{"formula": "CoIrO8Sb2", "sg": "P-1", "case": "+0.75% biaxial strain parallel to (010)", "xc": "r2SCAN meta-GGA", "longest distance from O to its first shell of neighbours [Å]": 2.111, "strain normal to the (010) plane [%]": -0.433}
{"formula": "SeO2 (selenium dioxide)", "sg": "P2_12_12_1", "case": "at 2 GPa", "xc": "HSE06+D3", "longest distance from O to its first shell of neighbours [Å]": 1.840, "change in volume [%]": -8.527}
{"formula": "Ni3O4 (nickel oxide)", "sg": "Cmmm", "case": "+3% biaxial strain parallel to (001)", "xc": "r2SCAN meta-GGA", "longest distance from O to its first shell of neighbours [Å]": 2.055, "strain normal to the (001) plane [%]": -2.273}
{"formula": "CdMgZn3O5", "sg": "P1", "case": "+1.2% uniaxial strain along [010]", "xc": "HSE06 hybrid DFT", "longest distance from O to its first shell of neighbours [Å]": 2.199, "mean transverse strain [%]": -0.431}
{"formula": "InNbO4 (indium niobate)", "sg": "P2/c", "case": "+1% biaxial strain parallel to (001)", "xc": "HSE06 hybrid DFT", "longest distance from O to its first shell of neighbours [Å]": 2.156, "strain normal to the (001) plane [%]": -0.885}
{"formula": "monoclinic ZrO2", "sg": "P21/c", "case": "-1.5% uniaxial strain along [001]", "xc": "r2SCAN meta-GGA", "longest distance from O to its first shell of neighbours [Å]": 2.247, "mean transverse strain [%]": 0.276}
{"formula": "orthorhombic lanthanum titanium trioxide", "case": "+1.6% uniaxial deformation along [001]", "xc": "r2SCAN meta-GGA", "longest distance from O to its first shell of neighbours [Å]": 2.025, "mean transverse strain [%]": -0.601}
{"formula": "C14H12N2O4", "sg": "P-1", "case": "+1.6% biaxial strain parallel to (001)", "xc": "HSE06+D3", "longest distance from O to its first shell of neighbours [Å]": 1.225, "strain normal to the (001) plane [%]": -2.334}
{"formula": "Ge5O12Si", "sg": "Cm", "case": "at 1.5 GPa", "xc": "r2SCAN meta-GGA", "longest distance from O to its first shell of neighbours [Å]": 1.762, "change in volume [%]": -4.205}
{"formula": "C4H6N4O3Se2", "sg": "P-1", "case": "-2.4% biaxial strain in the (100) plane", "xc": "r2SCAN+D3(BJ)", "longest distance from O to its first shell of neighbours [Å]": 1.614}
{"formula": "CN6O", "sg": "Pnma", "xc": "r2SCAN+D3(BJ)", "longest distance from O to its first shell of neighbours [Å]": 1.217}
{"formula": "SiO2 (silica)", "sg": "Ama2", "case": "at 8 GPa", "xc": "HSE06 hybrid DFT", "longest distance from O to its first shell of neighbours [Å]": 1.609, "change in volume [%]": -19.68}
{"formula": "baddeleyite-type titanium dioxide", "case": "+3% uniaxial deformation along [010]", "xc": "HSE06 hybrid DFT", "longest distance from O to its first shell of neighbours [Å]": 2.276, "mean transverse strain [%]": -0.840}
{"formula": "Ag2Mo2O7 (silver dimolybdate)", "sg": "P-1", "case": "+2% biaxial strain parallel to (100)", "xc": "HSE06 hybrid DFT", "longest distance from O to its first shell of neighbours [Å]": 2.037, "strain normal to the (100) plane [%]": -1.939}
{"formula": "Cl2CrO2", "sg": "P2_1", "case": "at 1.5 GPa", "xc": "HSE06+D3", "longest distance from O to its first shell of neighbours [Å]": 1.551, "change in volume [%]": -13.78}
{"formula": "MoO3", "sg": "Cmcm", "case": "-0.8% biaxial strain in the (100) plane", "xc": "r2SCAN+rVV10", "longest distance from O to its first shell of neighbours [Å]": 1.927, "strain normal to the (100) plane [%]": 0.128}
{"formula": "C5H9NO3S", "sg": "P1", "xc": "r2SCAN+D3(BJ)", "longest distance from O to its first shell of neighbours [Å]": 1.249}
{"formula": "C4H12F4O2Se2Sn2", "sg": "P-1", "case": "-2.4% uniaxial strain along [100]", "xc": "HSE06+D3", "longest distance from O to its first shell of neighbours [Å]": 1.711, "mean transverse strain [%]": 0.647}
{"formula": "MgVO3", "sg": "Cmcm", "case": "+2.4% biaxial strain in the (100) plane", "xc": "HSE06 hybrid DFT", "longest distance from O to its first shell of neighbours [Å]": 2.073, "strain normal to the (100) plane [%]": -1.058}
{"formula": "CoVO4", "sg": "Cmmm", "case": "+1% biaxial strain in the (100) plane", "xc": "r2SCAN meta-GGA", "longest distance from O to its first shell of neighbours [Å]": 1.910, "strain normal to the (100) plane [%]": -0.383}
{"formula": "Pb2Hf2ZrO8 (lead hafnium zirconium oxide)", "sg": "C2/m", "case": "at 20 GPa", "xc": "r2SCAN meta-GGA", "longest distance from O to its first shell of neighbours [Å]": 2.304, "change in volume [%]": -14.34}
{"formula": "C6H4N2O", "sg": "P2_1/c", "case": "at 1 GPa", "xc": "HSE06+D3", "longest distance from O to its first shell of neighbours [Å]": 1.284, "change in volume [%]": -5.929}
{"formula": "C2F2O4Xe", "sg": "C2/m", "case": "at 3 GPa", "xc": "rVV10", "longest distance from O to its first shell of neighbours [Å]": 1.171, "change in volume [%]": -14.18}
{"formula": "CaMgTi4O10 (calcium magnesium titanium oxide)", "sg": "Amm2", "xc": "HSE06 hybrid DFT", "longest distance from O to its first shell of neighbours [Å]": 2.138}